r²SCAN + spin-orbit coupling gives CuNi$_{14}$Mn (space group P4/mmm) a Mn orbital moment for magnetization along the c axis of 0.014 μ_B and a Mn orbital moment for magnetization along the a axis of 0.016 μ_B.

r²SCAN+rVV10 with HSE06 band edges predicts that ZnF$_{2}$(101) on top of Bi$_{2}$O$_{2}$Se(112) has a CBM of ZnF$_{2}$ relative to Bi$_{2}$O$_{2}$Se of 1.60 eV.

r²SCAN+rVV10 predicts that Fm-3m Rh(111) on Cm B4C(010) has an interfacial dipole of 0.40 eV.

r²SCAN + spin-orbit coupling gives Ga$_{2}$FeLa$_{2}$Ge$_{4}$ (space group I4/mmm) an orbital moment μ$_{L}$ of Fe with magnetisation parallel to [110] of 0.083 μ_B and an orbital moment μ$_{L}$ of Fe with magnetisation parallel to [1 −1 0] of 0.078 μ_B.

r²SCAN predicts that Hg$_{2}$CaRb$_{3}$F$_{9}$ (space group P-3m1) has a magnitude of the Hg quadrupole coupling constant of 3.25 MHz and a highest pure quadrupole resonance frequency of mercury of 1.62 MHz.

r²SCAN predicts that Ir-193 Mossbauer data on IrZnSbO$_{6}$ (space group P4$_{2}$nm) has an isomeric shift of iridium referred to Ir metal of -0.16 mm/s, a ΔE$_{Q}$(Ir) of 4.08 mm/s, an EFG V$_{zz}$ (Ir) of 26.4 ×10²¹ V/m² and an EFG asymmetry parameter η at the Ir site of 0.05.

r²SCAN gives Ir-193 Mossbauer data on CuIr$_{2}$Ca$_{2}$ (space group Immm) a ΔE$_{Q}$(Ir) of 1.66 mm/s, an EFG V$_{zz}$ (Ir) of 10.6 ×10²¹ V/m² and an EFG asymmetry parameter η at the Ir site of 0.26.

r²SCAN gives the neutral v$_\text{Sn}$ defect in ε-SnAg$_{3}$ (in the tin-rich limit) (remark: ends as Ag on Sn's site, 4.2 Å from a vacancy of Ag) an E$_{form}$ of 0.46 eV.

r²SCAN+U gives CaFeSnP$_{3}$O$_{12}$ (space group R3c) (300 K) a κ$_{L}$ ∥ a (within one 100 nm grain) of 2.0 W m⁻¹ K⁻¹, a lattice thermal conductivity along the b axis within a single 100 nm grain of 2.0 W m⁻¹ K⁻¹ and a κ$_{L}$ ∥ c (within one 100 nm grain) of 1.6 W m⁻¹ K⁻¹.

r²SCAN with HSE06 band edges gives PdAs$_{2}$/β-Ga$_{2}$O$_{3}$(100) (remark: this method failed its lab check) an n-type barrier height of 1.83 eV and a p-type barrier height of 2.35 eV.

r²SCAN with HSE06 band edges predicts that Ti$_{2}$AlC/In$_{2}$AsP(001) (remark: this method failed a lab check: a barrier's change between two contacts on one III–V crystal; this method failed a lab check: a barrier's change between two nitrides or other such compounds on Si or Ge) has an n-type barrier height of -0.25 eV.

r²SCAN+rVV10 gives LuIr$_{2}$(111) on a PdSb$_{2}$(111) substrate (remark: the work of separation and contact potential missed their lab checks) a CPD of -0.66 eV.

r²SCAN gives Au-197 Mossbauer data on Zn$_{6}$AuRh$_{5}$ (space group Immm) a ΔE$_{Q}$(Au) of -0.52 mm/s, an EFG V$_{zz}$ (Au) of -4.58 ×10²¹ V/m² and an EFG asymmetry parameter η at the Au site of 0.67.

r²SCAN + spin-orbit coupling predicts that Cu$_{2}$Pd$_{9}$Rh (space group P4/mmm) has a Rh orbital moment for magnetization along the c axis of 0.108 μ_B, a Cu orbital moment for magnetization along the c axis of 0.002 μ_B, a Rh orbital moment for magnetization along the a axis of 0.123 μ_B and a Cu orbital moment for magnetization along the a axis of 0.002 μ_B.

r²SCAN with HSE06 band edges predicts that the v$_\text{Ge}$ defect in argutite (GeO$_{2}$) (at the allowed chemical potentials that minimize its formation energy) has a defect formation enthalpy with the Fermi energy at midgap of 8.38 eV.

r²SCAN gives Al$_{9}$Ir$_{2}$Sr (space group P6/mmm) an EFG V$_{zz}$ (Ir) of -7.84 ×10²¹ V/m² and an EFG asymmetry parameter η at the Ir site of 0.00.

G0W0 from HSE06 predicts that half-Heusler NiDySb (structure relaxed at the r²SCAN level) (remark: 4f levels left out) has a calculated minimum direct band gap of 1.57 eV.

HSE06 + spin-orbit coupling gives holes in C$_{16}$H$_{24}$AgKN$_{4}$O$_{12}$ (space group I4/m) (remark: The holes are so heavy that they may hop rather than move in bands, which the calculation assumes) a S at carrier concentration 1e+18 cm⁻³ and T = 600 K of 742 uV/K, a S at carrier concentration 1e+19 cm⁻³ and T = 600 K of 544 uV/K, a S at carrier concentration 1e+20 cm⁻³ and T = 600 K of 345 uV/K and a S at carrier concentration 1e+21 cm⁻³ and T = 600 K of 151 uV/K.

r²SCAN with HSE06 band edges gives Si on Al's site in K2AlF5·H2O (space group Cmcm) (in the growth that favours it most) a defect formation enthalpy with the Fermi energy at midgap of 1.28 eV.

r²SCAN predicts that PbAu$_{2}$Rb$_{2}$ (space group C2/c) has an EFG V$_{zz}$ (Au) of 25.3 ×10²¹ V/m² and an EFG asymmetry parameter η at the Au site of 0.53.

r²SCAN predicts that AuZrHf (space group I4mm) has an EFG V$_{zz}$ (Au) of -23.5 ×10²¹ V/m², an EFG asymmetry parameter η at the Au site of 0.00, a magnitude of the Au quadrupole coupling constant of 311 MHz and a highest pure quadrupole resonance frequency of gold of 156 MHz.

r²SCAN predicts that CoYLa (space group Immm) has a magnetic moment of 0.00 μB/atom.

r²SCAN+rVV10 predicts that Nd$_{2}$(C$_{3}$H$_{2}$O$_{6}$)$_{3}$·6H$_{2}$O (space group R32) has an rms displacement of O along c at 298 K of 0.153 Å and a r.m.s. amplitude of thermal vibration of O transverse to the c-axis at T = 298 K of 0.149 Å.

r²SCAN+U gives Zn$_{6}$Eu$_{11}$As$_{12}$ (space group C2/m) a Curie–Weiss temperature of 25 K.